{"formula": "SrIn2Al2", "sg": "Imm2", "xc": "PBE+SOC", "electronic density of states near the Fermi level (within about 0.2 eV) [states/eV per atom]": 0.248}
{"formula": "FeNi2", "sg": "I4/mmm", "xc": "DFT-PBEsol", "electronic density of states near the Fermi level (within about 0.2 eV) [states/eV per atom]": 0.839, "mean carrier speed at the Fermi energy [10⁵ m/s]": 3.566, "near-EF spin polarization [%]": -51.34, "max. atomic spin moment ms [Bohr magnetons]": 2.531}
{"formula": "L12 TiCo₃", "sg": "Pm-3m", "xc": "DFT-PBE", "electronic density of states near the Fermi level (within about 0.2 eV) [states/eV per atom]": 1.130, "mean carrier speed at the Fermi energy [10⁵ m/s]": 2.449, "max. atomic spin moment ms [Bohr magnetons]": 1.067}
{"formula": "epsilon-Ti₂N", "case": "+3% uniaxial strain along [100]", "xc": "DFT-PBEsol", "electronic density of states near the Fermi level (within about 0.2 eV) [states/eV per atom]": 0.498}
{"formula": "GeIn₂S₂Te₂", "sg": "I-4m2", "xc": "DFT-PBEsol", "electronic density of states near the Fermi level (within about 0.2 eV) [states/eV per atom]": 0.310}
{"formula": "TaCoCuAl", "sg": "Pmm2", "xc": "SCAN", "electronic density of states near the Fermi level (within about 0.2 eV) [states/eV per atom]": 0.577, "mean carrier speed at the Fermi energy [10⁵ m/s]": 3.666}
{"formula": "C15 CaIr₂", "sg": "Fd-3m", "xc": "WC", "electronic density of states near the Fermi level (within about 0.2 eV) [states/eV per atom]": 1.007}
{"formula": "RuNiSi4", "sg": "R-3m", "xc": "revPBE", "electronic density of states near the Fermi level (within about 0.2 eV) [states/eV per atom]": 0.355}
{"formula": "RuRhCo₂", "sg": "P3m1", "case": "+1.5% biaxial strain in the (0001) plane", "xc": "PW91", "electronic density of states near the Fermi level (within about 0.2 eV) [states/eV per atom]": 1.066, "mean carrier speed at the Fermi energy [10⁵ m/s]": 3.587, "near-EF spin polarization [%]": -10.78, "max. atomic spin moment ms [Bohr magnetons]": 1.694}
{"formula": "WReS₂Te₂", "sg": "P-6m2", "xc": "PBE+D3(BJ)", "electronic density of states near the Fermi level (within about 0.2 eV) [states/eV per atom]": 0.408}
{"formula": "In2Ga2SeTe3", "sg": "Pmm2", "case": "at 1.5 GPa", "xc": "PBE+D3", "electronic density of states near the Fermi level (within about 0.2 eV) [states/eV per atom]": 0.391}
{"formula": "Zn₅In", "sg": "R32", "xc": "DFT-PBE", "electronic density of states near the Fermi level (within about 0.2 eV) [states/eV per atom]": 0.240}
{"formula": "Ti2SSe3", "case": "sheet, +1.5% uniaxial strain in its plane, at right angles to a shortest lattice vector, other dimensions held", "xc": "DFT-PBE", "remark": "doubtful", "electronic density of states near the Fermi level (within about 0.2 eV) [states/eV per atom]": 0.225}
{"formula": "hcp Ag", "case": "-2.4% biaxial strain in the (0001) plane", "xc": "DFT-PBE", "electronic density of states near the Fermi level (within about 0.2 eV) [states/eV per atom]": 0.285, "mean carrier speed at the Fermi energy [10⁵ m/s]": 13.53, "mean biaxial stress (tension positive) [GPa]": -4.688}
{"formula": "In₂BAs₃", "sg": "P3m1", "xc": "DFT-PBE", "electronic density of states near the Fermi level (within about 0.2 eV) [states/eV per atom]": 0.060}
{"formula": "alpha-Sn", "case": "+1% biaxial strain in the (111) plane, other dimensions held", "xc": "DFT-PBEsol", "electronic density of states near the Fermi level (within about 0.2 eV) [states/eV per atom]": 0.057}
{"formula": "CoNiCuSn", "sg": "P2₁/m", "xc": "DFT-PBE", "electronic density of states near the Fermi level (within about 0.2 eV) [states/eV per atom]": 0.973, "near-EF spin polarization [%]": -49.50, "max. atomic spin moment ms [Bohr magnetons]": 1.211}
{"formula": "SnSi₄C₂Ge₃", "sg": "Cm", "xc": "revPBE", "electronic density of states near the Fermi level (within about 0.2 eV) [states/eV per atom]": 0.115}
{"formula": "V₃B₄", "sg": "Immm", "xc": "DFT-r2SCAN", "electronic density of states near the Fermi level (within about 0.2 eV) [states/eV per atom]": 0.384}
{"formula": "NbW4", "sg": "Fmmm", "xc": "DFT-PBEsol", "electronic density of states near the Fermi level (within about 0.2 eV) [states/eV per atom]": 0.412, "orientationally averaged unscreened plasma frequency [eV]": 6.942, "bulk resistivity × MFP, directional mean [10⁻¹⁶ Ω m²]": 9.113}
{"formula": "NiPd", "sg": "P-3m1", "xc": "LAK", "electronic density of states near the Fermi level (within about 0.2 eV) [states/eV per atom]": 1.520, "mean carrier speed at the Fermi energy [10⁵ m/s]": 2.258, "near-EF spin polarization [%]": -81.41, "max. atomic spin moment ms [Bohr magnetons]": 0.937}
{"formula": "TaVS₅", "sg": "I4mm", "xc": "RPBE", "electronic density of states near the Fermi level (within about 0.2 eV) [states/eV per atom]": 0.586}
{"formula": "WNbSi₄", "sg": "P4/mmm", "xc": "r2SCAN+rVV10", "electronic density of states near the Fermi level (within about 0.2 eV) [states/eV per atom]": 0.221}
{"formula": "AuGa₂", "sg": "Fm-3m", "xc": "revPBE+D3(BJ)", "electronic density of states near the Fermi level (within about 0.2 eV) [states/eV per atom]": 0.305, "mean carrier speed at the Fermi energy [10⁵ m/s]": 11.18}